First-principles data

At the r2SCAN+rVV10 level, the ligand transfer F* + Al(CH3)2(OCH3) → OCH3* + AlF(CH3)2, which hands OCH3 to a top Zr atom (originally bonded to 6 F) on β-ZrF4(100) surface (1.54 nm² supercell) shows a r(O-Zr) at the TS, bond formed of 1.96 Å, a r(Al-F) at the TS, bond formed of 1.86 Å, a r(Al-O) at the TS, bond broken of 2.39 Å, a r(F-Zr) at the TS, bond broken of 2.11 Å and a lower bound on the imaginary-mode wavenumber of the transition state of 90 cm-1.